First-principles data

Task: estimate the r²SCAN result for Ti on the Hf site (13-fold site) in tetragonal intermetallic Hf3Cu (space group P4/mmm, #123) (site fraction 1/24).
Answer: density of states within about 0.4 eV of the Fermi level 0.875 states/eV per atom

Task: estimate the LDA result for a neutral Ga self-interstitial in tetragonal intermetallic In6GaBi (space group P4/mmm, #123) (relative to the pure elements, supercell of 32 atoms) (remark: doubtful: it includes the strain energy of another functional's geometry).
Answer: formation energy 0.1 eV

Task: estimate the PBEsol result for the (001) surface of Ba2Ag2S2Se (space group C2/m) (11.9 Å film).
Answer: ionization potential 4.3 eV

Q: What does DSH give for InAl4PAs4 (space group Imm2)?
A: The theoretical widest gap near the Fermi level is 2.268 eV and the theoretical gap between filled and empty levels is 2.268 eV.

Q: What does HSE06 give for the tetragonal intermetallic Rh4Ni5 (100) surface (space group I4/mmm, #139) (15.5 Å thin film)?
A: The largest spin moment on one atom is 1.250 μB.

Q: What does r²SCAN give for monoclinic intermetallic La3InSn3 (space group C2/m, #12)?
A: The density of states within about 0.4 eV of the Fermi level is 0.644 states/eV per atom.

Q: What does LDA give for orthorhombic HgS3Se2Zn4 (space group Imm2, #44)?
A: The mean electron effective mass is 0.10 electron masses.

Q: What does r2SCAN+rVV10 give for the rhombohedral PScSeZr (11-20) surface (space group R3m, #160) (7.3 Å thin film)?
A: The theoretical band gap is 0.0 eV.

Task: estimate the HSE06 result for the monoclinic gold gallium sulfide AuGaS2 (010) surface (space group Cc, #9) (12.6 Å thin film).
Answer: theoretical band gap 2.7 eV

Q: What does PBEsol+DMFT give for hexagonal intermetallic ZrMn6AlSn5 (space group P-6m2, #187)?
A: The largest lasting moment of a d shell in the paramagnet is 2.213 μB and the largest instantaneous moment of a d shell is 2.791 μB.

Task: estimate the OFR2 result for Fe on the Mn site in hexagonal intermetallic MnNi3 (space group P63/mmc, #194) (site fraction 1/6).
Answer: density of states within about 0.4 eV of the Fermi level 0.950 states/eV per atom, spin polarisation near the Fermi level -19.33 %, net spin moment of the cell 30.9 μB and largest spin moment on one atom 3.411 μB

Task: estimate the PBEsol result for Hg on the Ga site (10-fold site) in orthorhombic intermetallic La3Ga3Al8 (space group Immm, #71) (site fraction 1/9).
Answer: substitution energy 0.0 eV

Task: estimate the HSE06 result for the monoclinic mercury zinc sulfide HgZn2S3 (110) surface (space group P21, #4) (3.8 Å thin film).
Answer: theoretical smallest direct gap 3.281 eV

Q: What does LDA+SOC give for the L21 InNi2U (110) surface (4.5 Å thin film) (remark: doubtful: the run may have ended in a false, metastable or unconverged electronic or spin state)?
A: The density of states within about 0.2 eV of the Fermi level is 2.688 states/eV per atom and the largest spin moment on one atom is 0.002 μB.

Task: estimate the PBEsol result for Pb substituting for Al in ScInAl2N4 (space group C2/m) (1 in 8) (remark: doubtful).
Answer: substitution energy 6.8 eV

Q: What does PBEsol give for Li substituting for Pd in MgPd2Ag (space group P4/mmm) (1 in 16) (remark: doubtful: the average over energy may be far from the value at the Fermi level itself, and can even change the other way)?
A: The density of states within about 0.4 eV of the Fermi level is 0.332 states/eV per atom.